Task: estimate the r2SCAN result for PtCuAl (Imma, No. 74) (at p = 5 GPa).
Answer: volume 13.0 Å³/atom

Q: What does SevenNet-l3i5 (machine-learned potential) give for MgLa2Co2 (Cmmm, No. 65)?
A: The bulk modulus is 44 GPa.

Task: estimate the MACE-MPA-0 (machine-learned potential) result for HfCo2NiGe2 (P-4m2).
Answer: energy of formation -0.18 eV/atom

Experimentally, KAlO2 (Pbca) has a refractive index of 1.603 (at 589 nm).
Task: estimate the r2SCAN result for KAlO2 (Pbca, No. 61).
Answer: lowest optical phonon at the zone centre (negative if imaginary) 22.07 cm⁻¹, mean electronic relative permittivity 2.589 and long-wavelength refractive index (mean over directions) 1.609